Computed values

compound, symmetry, expt., functional, remark, formation energy from the elements [eV atom⁻¹]
CdI2-type NiTe₂, -, formation enthalpy = -21 kcal/mol (298 K), r2SCAN meta-GGA, doubtful: it includes the strain energy of another functional's geometry, -0.22
CaLaAuGa, No. 215, -, SCAN+rVV10, doubtful: it includes the strain energy of another functional's geometry, -0.76